Calculated properties

When the neutral Ti_In defect in TiFe₄In intermetallic (#216) (24 atoms/cell) is calculated with LDA (remark: doubtful), the density of states within about 0.4 eV of the Fermi level is 0.951 states/eV per atom, the spin polarisation near the Fermi level is -7.49 %, the net spin moment of the cell is 24.57 μB and the largest spin moment on one atom is 1.784 μB.
We ran SG4 on Ir substituting for W in WAs2 (C2/m) (1 in 12) and found that its density of states within about 0.4 eV of the Fermi level is 0.383 states/eV per atom.
When the Sr_Ca defect (next to 7 Se) in CaAsSe₃ (#1) (25% Sr doping) is calculated with RS-DDH, the theoretical widest gap near the Fermi level is 1.931 eV and the theoretical gap between filled and empty levels is 1.931 eV.
We ran HSE12s on Sb substituting for Ge in Ti4Co7Ge6 (Im-3m) (8.33% Sb) and found that its density of states within about 0.4 eV of the Fermi level is 0.466 states/eV per atom.
When the neutral V_P defect (site 3 of 4) in ordered Ta₀.₇₅Nb₀.₂₅P (#25) (32-atom cell, chemical potentials of the pure elements) is calculated with r2SCAN, the formation energy is 4.54 eV.
When Ba₃OsRu₂Rh₃P₆ (#22) is calculated with r2SCAN, the density is 7.194 g/cm³, the mean distance to the nearest neighbour is 2.543 Å, the lattice constant a is 5.633 Å, the lattice constant b is 12.60 Å, the lattice constant c is 16.90 Å and the mean distance from Ru to its 4 nearest neighbours is 2.330 Å.
When the Ra_Rb defect in rubidium hydrogen sulfide (#160) (substituted fraction x = 1/12) is calculated with r2SCAN (remark: doubtful), the substitution energy is 0.54 eV.
When the Ag_Pd defect (site 1 of 2) in D022 VPd₃ (#139) (substituted fraction x = 1/24) is calculated with PBEsol (remark: doubtful), the lattice constant a is 3.825 Å, the lattice constant c is 7.714 Å, the mean distance from the doped site to its 12 nearest neighbours is 2.733 Å and the change in volume per atom is 0.647 %.
When a neutral W vacancy (site 2 of 2) in TaW4N5 (P-6m2) (40-atom cell, from the pure elements) is calculated with PBEsol, the formation energy is -1.99 eV.
When the (001) surface of Ca3Au4Ge2 (C2/m) (15.9 Å film) is calculated with PBEsol, the density of states within about 0.2 eV of the Fermi level is 0.447 states/eV per atom.
When a (110)-oriented surface of scandium hafnium palladium germanide Sc₂HfPd₃Ge₃ (#38) (7.3 Å thick layer) is calculated with HSE06, the density of states within about 0.2 eV of the Fermi level is 0.396 states/eV per atom.
We ran HSEsol on the Cr_Nb defect in 2H-niobium(IV) selenide (substituted fraction x = 1/8) and found that its largest spin moment on one atom is 3.034 μB.
We ran HSE06 on chromium selenide bromide (#59) and found that its theoretical band gap is 1.03 eV.
When a (110) thin film of Rb₃Bi intermetallic (roughly 10 angstroms thick) is calculated with vdW-DF3-opt1, the density of states within about 0.2 eV of the Fermi level is 0.821 states/eV per atom.
We ran r2SCAN on a (101̄1)-oriented surface of palladium telluride Pd₃Te₄ (#166) (3.5 Å thick layer) and found that its density of states within about 0.2 eV of the Fermi level is 0.326 states/eV per atom.
We ran r2SCAN+D3(BJ)-ATM on the neutral V_O defect (site 1 of 4) in barium titanium oxide Ba₂Ti₅O₉ (#123) (32 atoms/cell) and found that its density of states within about 0.4 eV of the Fermi level is 0.431 states/eV per atom.
When the (10-10) surface of ScAgGe (P-62m) (7.9 Å film) is calculated with PBEsol, the surface energy is 1.46 J/m².
When a (001)-oriented surface of WRu₂ intermetallic (#141) (5.9 Å thick layer) is calculated with WC (remark: doubtful: it includes the strain energy of another functional's geometry), the surface energy is 3.74 J/m².
We ran HSE06 on Ta₂NbSiC₄ (112̄0) (#156) (8.2 Å thick layer) and found that its density of states within about 0.2 eV of the Fermi level is 0.255 states/eV per atom.
We ran r2SCAN on Pt12Si3Ge (Cm) and found that its mean distance from Si to its 6 nearest neighbours is 2.434 Å and its mean distance from Ge to its 6 nearest neighbours is 2.497 Å.
When Ba substituting for Sr in α-SrCN2 (Pnma) (1 in 8) is calculated with r2SCAN-L (remark: doubtful: it includes the strain energy of another functional's geometry), the substitution energy is 0.19 eV.
We ran PET-OMat-S (machine-learned potential) on manganese(II) titanate (100) (#62) (10.6 Å thick layer) (remark: not the ground state) and found that its surface energy is 0.84 J/m².
We ran HSEsol on a (101̄0)-oriented surface of La₆GaSn₂ intermetallic (#189) (21.2 Å thick layer) and found that its density of states within about 0.2 eV of the Fermi level is 1.006 states/eV per atom.
We ran r2SCAN+rVV10 on a (101)-oriented surface of Ti₃WCo₂ intermetallic (#123) (11.5 Å thick layer) and found that its work function is 4.18 eV.
We ran PBEsol+D3 on Ga substituting for C in B6C (R-3m) (12.5% Ga) and found that its density of states within about 0.4 eV of the Fermi level is 0.080 states/eV per atom.
We ran PBEsol on InGeGaTe3 (P3m1) and found that its lattice constant a is 4.254 Å, its lattice constant c is 10.15 Å, its density is 6.682 g/cm³, its mean distance to the nearest neighbour is 2.963 Å and its shortest distance between two atoms is 2.921 Å.
When a (110)-oriented surface of Ti₃Nb₂Ru₅ intermetallic (#123) (6.5 Å thick layer) is calculated with r2SCAN, the mean distance to the nearest neighbour is 2.623 Å, the distance between the film's outermost nuclei is 4.591 Å and the shortest distance between two atoms is 2.542 Å.
We ran PBEsol on the neutral V_Sn defect (site 3 of 4) in SrY₂Sn₉ intermetallic (#123) (24-atom cell, chemical potentials of the pure elements) (remark: doubtful) and found that its formation energy is 0.96 eV.
We ran MACE-MPA-0 (machine-learned potential) on a (100)-oriented surface of titanium nickel arsenide Ti₂NiAs (#11) (9.3 Å thick layer) and found that its surface energy is 1.61 J/m².
We ran HSE06 on the Se_O defect (site 5 of 8) in scandium aluminum niobium oxide ScAlNb₂O₈ (#8) (substituted fraction x = 1/32) and found that its lattice constant a is 12.46 Å, its lattice constant b is 3.828 Å, its lattice constant c is 6.755 Å, its mean distance from the doped site to its 2 nearest neighbours is 2.444 Å and its change in volume per atom is 1.484 %.
When the Ga_Al defect (12-fold site) in CoAg₂Al₂ intermetallic (#107) (substituted fraction x = 1/10) is calculated with PBEsol+DMFT, the largest lasting moment of a d shell in the paramagnet is 0.434 μB and the largest instantaneous moment of a d shell is 1.409 μB.
We ran PBEsol on a (100)-oriented surface of lanthanum copper nickel germanide LaCuNiGe₂ (#119) (6.3 Å thick layer) and found that its surface energy is 1.52 J/m².